First-principles data

## Fe-Co-Ni compound FeCo$_{2}$Ni (space group P4/mmm, tetragonal)
PET-OMat-S (machine-learned potential) results
lowest q = 0 optical phonon frequency ν$_{opt}$ (minus sign if imaginary): 184.3 cm-1

## LaIrCoO$_{6}$ (lanthanum iridium cobalt oxide) (space group P312, trigonal)
MACE-MPA-0 (machine-learned potential) results
lowest q = 0 optical phonon frequency ν$_{opt}$ (minus sign if imaginary): 83.63 cm-1